bare Cu(111), surface Cu atom (bonded to 9 Cu, and to Br and Hf of the adsorbate; 0.1 Å above the adsorbate-free surface's top heavy atom; one of 2 alike) beside intact adsorbed HfBr4, coverage 1.14 per nm² / RPBE ΔSCF on r2SCAN+rVV10 geometries (remark: its lab check passed, but had no case like this) / Cu 2p3/2 core-level binding energy relative to E_F (calibrated against one experimental peak) 932.62 eV / copper 2p3/2 core-electron binding energy shift (ΔCEBE) from the same level in the substrate -0.19 eV